DFT results

SrPtSi (space group P63/mmc, hexagonal) / DFT-PBE / density ρ: 7.29 g/cm^3 / signed distance to the hull of all other phases (positive above): 112 meV per atom / cohesive energy (E_coh): 4.78 eV per atom / DOS at EF: 0.77 per eV per atom
NaGdCu6O8 (space group Pm-3) / DFT (r2SCAN) / density ρ: 6.72 g/cm^3 / signed distance to the hull of all other phases (positive above): 15 meV per atom / cohesive energy (E_coh): 4.50 eV per atom
scheelite-type LiDyF4 / DFT (r2SCAN) / density ρ: 5.73 g/cm^3 / signed distance to the hull of all other phases (positive above): -8 meV per atom
Hf3Nb7 (space group C2/m), no spin / DFT (r2SCAN) / density ρ: 10.23 g/cm^3 / cohesive energy (E_coh): 6.37 eV per atom / DOS at EF: 1.373 per eV per atom
Pb2TiTcO6 (space group Imm2, orthorhombic) / DFT (r2SCAN) / density ρ: 7.95 g/cm^3 / signed distance to the hull of all other phases (positive above): 73 meV per atom / cohesive energy (E_coh): 5.31 eV per atom / DOS at EF: 0.24 per eV per atom
Y4Ag4O9 (space group Pm) / DFT (r2SCAN) / density ρ: 5.86 g/cm^3 / signed distance to the hull of all other phases (positive above): 55 meV per atom / cohesive energy (E_coh): 5.44 eV per atom
NaLuW2O8 (space group P2, monoclinic) / DFT (r2SCAN) / density ρ: 7.73 g/cm^3 / signed distance to the hull of all other phases (positive above): 10 meV per atom / cohesive energy (E_coh): 6.38 eV per atom
GeSbI2 (space group P-3m1, trigonal) / r²SCAN+rVV10 / density ρ: 5.25 g/cm^3 / signed distance to the hull of all other phases (positive above): 37 meV per atom / cohesive energy (E_coh): 2.65 eV per atom
WMoPt2 (space group P4/mmm) / DFT (r2SCAN) / density ρ: 18.28 g/cm^3 / signed distance to the hull of all other phases (positive above): 78 meV per atom / cohesive energy (E_coh): 6.47 eV per atom / DOS at EF: 0.69 per eV per atom
K2Mg2BiSb (space group P4/nmm, tetragonal) / rev-vdW-DF2 / density ρ: 3.91 g/cm^3 / signed distance to the hull of all other phases (positive above): 1 meV per atom
RbCoF4 (space group P21/c) / r²SCAN+U / density ρ: 4.08 g/cm^3
K2Ni2PtO6 (space group R3) / DFT (r2SCAN) / density ρ: 5.65 g/cm^3 / cohesive energy (E_coh): 4.26 eV per atom
Mg2PtCuIn2 (space group F222, orthorhombic) / DFT-PBE / density ρ: 7.65 g/cm^3 / signed distance to the hull of all other phases (positive above): 24 meV per atom / cohesive energy (E_coh): 3.12 eV per atom / DOS at EF: 0.37 per eV per atom
CaFe2F6 (space group C2/m, monoclinic) / r²SCAN+U / density ρ: 3.64 g/cm^3
Ag2Br3 (space group P-1, triclinic) / HSEsol / density ρ: 5.64 g/cm^3 / signed distance to the hull of all other phases (positive above): 47 meV per atom
BaSe3 (space group P-421m) / DFT-PBE / density ρ: 5.33 g/cm^3 / signed distance to the hull of all other phases (positive above): 2 meV per atom / cohesive energy (E_coh): 3.50 eV per atom; vs measured: density = 5.52 g/cm³ (BaS3 type, X-ray powder diffraction)